* Y4CoSe2S (space group P2/m): DFT (r2SCAN) electric field gradient V_zz at Co 4.90 ×10²¹ V/m², asymmetry parameter of the electric field gradient at Co 0.43, Co quadrupolar coupling magnitude 49.8 MHz, highest pure quadrupole resonance frequency of cobalt 10.5 MHz, electric field gradient V_zz at S -1.43 ×10²¹ V/m², asymmetry parameter of the electric field gradient at S 1